LiPtCu6 (Fm-3m) by DFT-r2SCAN → shear modulus 55 GPa, Young's modulus 147 GPa